First-principles data

compound, space group, functional, magnetic moment [μB per atom]
monoclinic UKRb2O4, C2/m, r²SCAN+U, 0.00